Simulation summary

At the HSE06 level, an O vacancy near the interface of amorphous SiO2 on amorphous InGaZnO4 (6.3 Å into the amorphous InGaZnO4 from interface 2, total charge 0, reaction: the O vacancy + H2 → 2 H on its cations) (remark: one path at one site in one model; an end point may not be fully relaxed; more than one step, with one saddle converged; not checked against measurements) shows a relative energy of the transition state (zero: separated neutral site and H2 gas molecule) of 1.38 eV. According to rev-vdW-DF2//r2SCAN+rVV10, the reaction C3H8(g) → CH(CH3)2* + H* (dissociative adsorption; CH(CH3)2 goes to the Si atom and H to the C atom) at an atom of a step's edge and the lower terrace's nearest (bare C and bare Si) on otherwise H-covered 4H-SiC(0001) with bilayer steps (2.62 nm² cell) (remark: not checked against measurements) has a reactant adsorption energy (negative if bound) of -0.34 eV and a ΔE_rxn from the separated reactants to the product of -2.28 eV. At the PBEsol ΔSCF on r2SCAN+rVV10 geometries level, a C atom (bonded to H, C and N, and to Ru of the surface; one of 2 alike) of intact adsorbed 1,3-dimethylimidazol-2-ylidene on clean Ru(0001) (coverage 0.99 per nm²) (remark: its lab check passed, but had no case like this) shows a C 1s binding energy (referenced to the Fermi level, calibrated to one measured line) of 285.38 eV. At the rev-vdW-DF2 level, the reaction Mo((CH3)3CN)2(N(CH3)2)* → Mo((CH3)3CN)2* + N(CH3)2* on Si-terminated hexagonal MoSi2(10-11) (remark: this method missed its lab check) shows an activation energy from the adsorbed reactant of 0.32 eV.